According to DFT-PBEsol, Mg3Cu3In [R-3m, rhombohedral] (cell parameters taken from Mg3Rh3In) has a bulk resistivity at room temperature of 7 micro-ohm cm.

According to DFT-PBEsol, Ti2IrNiCu2Al2 [P-4m2, tetragonal] has a bulk resistivity at room temperature of 63 micro-ohm cm.

At the DFT-PBEsol level, YCuAg [C2/m, monoclinic] shows a bulk resistivity at room temperature of 17 micro-ohm cm.

According to DFT (r2SCAN), HfIn2 [P4/mmm] (remark: doubtful: two programs disagree under PBEsol) has a bulk resistivity at room temperature of 17 micro-ohm cm.

According to DFT (r2SCAN), CaPdTe [P-6m2, hexagonal] (remark: doubtful) has a bulk resistivity at room temperature of 121 micro-ohm cm.

At the DFT-PBEsol level, La2CCl [R-3m, rhombohedral] shows a bulk resistivity at room temperature of 35 micro-ohm cm.

According to DFT (r2SCAN), Au2B [P63/mmc, hexagonal] has a bulk resistivity at room temperature of 16 micro-ohm cm.

According to DFT-PBEsol, Zr2NbRh [P4/mmm, tetragonal] has a bulk resistivity at room temperature of 38 micro-ohm cm.